Simulation summary

[PBEsol] InNZr2 MAX phase, +1.6% biaxial strain in the (0001) plane, other dimensions held: calculated bandgap energy = 0.00 eV
[G0W0+BSE] MgAg2F8 (space group I422): 50th-percentile optical transition energy = 7.355 eV
[PET-OMat-S+D3(BJ) (machine-learned potential)] cubic GeHfMnRh (space group F-43m): longitudinal sound velocity vl (polycrystalline) = 5.232 km s⁻¹, polycrystalline transverse sound velocity = 2.795 km s⁻¹, θD^el = 383.7 K
[r2SCAN] tetragonal Al3Ca2MgPd4 (space group P-4m2): density of electronic states g(E) within roughly 0.2 eV on either side of the Fermi level = 0.427 states/eV per atom